When a chlorine-on-fluorine substitution (ClF) in cubic thallium hexafluorogermanate (Fm-3m, no. 225) (substituted fraction x = 1/24) is calculated with SevenNet-0 (machine-learned potential), the substitution energy is 1.99 eV.
When an yttrium-on-silver substitution (YAg) in chalcopyrite silver gallium sulfide (substituted fraction x = 1/16) is calculated with GGA-PBEsol (remark: doubtful), the substitution energy is -0.67 eV.
We ran r²SCAN-L on a tantalum-on-titanium substitution (TaTi) in cubic TiPtCu₄ (F-43m, no. 216) (substituted fraction x = 1/4) (remark: doubtful: it includes the strain energy of another functional's geometry) and found that its substitution energy is 0.58 eV.
When a cadmium-on-mercury substitution (CdHg) (site 2 of 2) in monoclinic ordered Hg₀.₄Zn₀.₆Se₀.₈Te₀.₂ (Cm, no. 8) (substituted fraction x = 1/6) is calculated with HSE (remark: doubtful: it includes the strain energy of another functional's geometry), the substitution energy is -0.90 eV.
When Fe substituting for Mo in WMo2Cr (P4/mmm) (1 in 16) is calculated with r²SCAN (remark: doubtful: the cells may be in different spin or electronic states, so their differences needn't come from the stated change), the substitution energy is 0.60 eV.
When a chlorine-on-sulfur substitution (ClS) (site 2 of 2) in monoclinic Ge₃S₂Se (P2₁/m, no. 11) (substituted fraction x = 1/8) is calculated with rVV10, the substitution energy is 0.13 eV.
We ran HSE on a cadmium-on-aluminum substitution (CdAl) (6-fold site) in rhombohedral CaY₂Cu₂Al₇ (R-3m, no. 166) (substituted fraction x = 1/28) and found that its substitution energy is 0.62 eV.
We ran PET-OMat-S (machine-learned potential) on Ag substituting for Pt in Hf2MoPt (Fm-3m) (1 in 8) and found that its substitution energy is 2.46 eV.